With r²SCAN, we obtain for the (0001) surface of Hf3Be2C4 (R-3m) a surface energy per unit area of 2.0 J/m^2.
Calculations on a (111) slab of RbBiF4 (#62) with r²SCAN yield a surface energy per unit area of 0.3 J/m^2.
With r²SCAN, we obtain for a (11-1) slab of ordered Sn0.5Ge0.5O2 (#13) a surface energy per unit area of 1.4 J/m^2.
With r²SCAN, we obtain for a (001) slab of SrYHf2N4 (#74) a surface energy per unit area of 1.0 J/m^2.
With GGA-PBEsol, we obtain for a (210) slab of WPtP (#62) a surface energy per unit area of 1.4 J/m^2.
With r2SCAN+rVV10, we obtain for a (001) slab of perovskite BaHfS3 a surface energy per unit area of 0.8 J/m^2.
Calculations on the (110) surface of MgZn7O8 (F-43m) with r²SCAN yield a surface energy per unit area of 1.2 J/m^2.
With r²SCAN, we obtain for a (131) slab of SrLa4Pb2GeBi (#12) a surface energy per unit area of 0.8 J/m^2.